Computed values

Calculations on the Al-terminated 211 MAX-type Ti2AlC(0001)–Cd(0001) interface with r2SCAN+rVV10 yield an interface separation energy of 1.39 J m-2, an interfacial work of adhesion (bounded above by 2γ of the metal) of 0.92 J m-2, a contact angle θ of 0 ° and an equilibrium interfacial distance d0 of 2.48 Å.